First-principles data

Formula, Case, Functional, Remark, Result
gas-phase dissociative electron attachment e⁻ + GeMe3Cl → GeMe2Cl⁻ + CH3, -, B2GP-PLYP-D3(BJ)//ωB97X-D3(BJ), not checked against measurements, thermochemical onset at 0 K 1.40 eV
bare W(110), "N atom (bonded to 3 C, and to W of the surface) of intact adsorbed NMe3, coverage 0.88 per nm²", r2SCAN ΔSCF on r2SCAN+rVV10 geometries, not checked against measurements, "core-level N 1s binding-energy shift (relative to N bonded to 3 C in gaseous NMe3, after adding the adsorbate-free surface's work function) 0.48 eV; initial-state part of the N 1s shift (relative to N bonded to 3 C in gaseous NMe3, after adding the adsorbate-free surface's work function) 3.14 eV; final-state (screening) part of the N 1s shift (relative to N bonded to 3 C in gaseous NMe3, after adding the adsorbate-free surface's work function) -2.66 eV"
additional Cl atom in a-Ti42Si8N50, average over simulation cells, r2SCAN on a learned potential's geometries, a learned potential made the glass, mean hop length along the easiest endless path 1.4 Å
"aqueous conversion of [NbO(NH2OH)(OH)3(H2O)] (distorted octahedral, singlet, ligand bound by 1 O on N, protonated at amine N) to [NbO(NH2O)(OH)2] (trigonal bipyramidal, singlet, ligand bound by 1 O on N and 1 amine N)", "balanced by liquid water; ligand, in any protonation state: hydroxylamine", r2SCAN-D4/SMD//B3LYP-D4 with no outer waters, not checked against measurements, "standard Gibbs energy change (ΔG°, 25 °C) -2.4 kJ/mol"
interstitial Zn in amorphous Al2O3, averaged over the lowest-energy site in each cell, DD-PBE0 on r2SCAN geometries, not checked against measurements; a learned potential made the glass, transition level ε(0/2+) measured from the VBM 4.90 eV
Rh(111) clean surface, "reaction H2O → OH* + H* (dissociative adsorption), surface cell area 0.99 nm²", RPBE//r2SCAN+rVV10, not checked against measurements; its electronic state is in doubt; r2SCAN+rVV10's magnetism here may be an artefact, "reactant adsorption energy (negative if bound) -0.06 eV; reaction energy relative to the separated reactants 0.15 eV; energy change from the separated reactants to the product, at the best site located 0.20 eV"
unsupported 5-cation-layer (111) slab cleaved from ferroelectric o-ZrO2 (Pca21), "bulk P ∥ c, clean slab", r2SCAN+rVV10, not checked against measurements, effective coordination number (ECoN) of cation layer 1 from the positive polar face 5.4; effective coordination number (ECoN) of cation layer 2 from the positive polar face 6.7; effective coordination number (ECoN) of cation layer 3 from the positive polar face 6.6; effective coordination number (ECoN) of cation layer 4 from the positive polar face 6.6; effective coordination number (ECoN) of cation layer 5 from the positive polar face 5.6
surface-hydroxylated alpha-Al2O3(0001) with bridged OH groups at an areal density of 15.3 nm⁻², "ordered monolayer of the aminosilane C12H29NSi (O-H* + R-SiMe2(NMe2) → O-SiMe2R* + HNMe2, R = octyl), areal density 3.41 nm⁻², 2-molecule supercell", rev-vdW-DF2, this kind of calculation missed its lab check; such tilts were far too large, average inclination of the tails to the substrate normal 25.5 degrees
gas-phase reaction BiH2(iPr) → BiH2 + iPr, -, a collision-limit estimate on CCSD(T)//PBE0-D3(BJ), not checked against measurements, "log10 k_∞ (s⁻¹), upper bound, 200 °C -1.6; log10 k_∞ (s⁻¹), upper bound, 300 °C 1.9; log10 k_∞ (s⁻¹), upper bound, 400 °C 4.4"
hydroxylated (0001) surface of α-quartz SiO2 with 9.7 geminal silanol groups nm⁻², "etch step (*O)2Si(OH)2 + FNO(g) → (*O)2SiF(OH) + OH(NO)(g) (FNO replacing OH), surface unit cell of 1.44 nm²", ωB97M-V//r2SCAN+rVV10 with a CCSD(T) cluster correction, r2SCAN+rVV10 missed its lab check on barriers; a lower path may exist, "intrinsic barrier from the adsorbed state 0.69 eV; transition state energy with respect to the separated reactants 0.40 eV; activation energy of the reverse reaction, measured from the adsorbed products 1.04 eV; overall barrier including desorption (largest rise from any state to a later one) 0.71 eV"
the aqueous cleavage of the Ga-Sb bond of Ga(OH)2(H2O)-SbH2 (a cluster model of GaSb) by HF, "3 further explicit waters, etchant at 1 mol/L, a path on which the metal first binds the new group", LC-ωPBE-D3(BJ)/SMD//B3LYP-D4, this method missed its lab check; includes the metal's uptake of water; the metal may hold too few waters, "Gibbs free energy of the reactant complex relative to the separated reactants at 25 °C -3.9 kJ/mol; Gibbs energy of the first transition state relative to the separated reactants (Ga-F forms, Ga-O breaks and 3 H transfers, 25 °C) 28.0 kJ/mol; Gibbs free energy at 25 °C of intermediate Int1 (after the metal binds a new ligand other than water, before bond cleavage) referenced to the infinitely separated reactants -29.2 kJ/mol; G_rel(TS2) at 25 °C (Ga–Sb bond rupture, isolated reactants = 0) 80.6 kJ/mol; Gibbs energy of the second intermediate relative to the separated reactants (with the bond broken and a new group other than water on the metal, 25 °C) 73.4 kJ/mol; Gibbs free energy change at 25 °C from the isolated reactants to the third transition state (transfer of hydrogen) 77.6 kJ/mol"
suspended 8-cation-layer-thick TiO2 membrane cut parallel to the (100) plane of anatase (I41/amd), "after in-plane lattice relaxation, areas referred to the as-cut slab, bare surfaces", one-shot HSE06 on r2SCAN+rVV10 orbitals and geometries, not checked against measurements; the k-mesh can miss a band edge, average ionization potential of the two surfaces 8.08 eV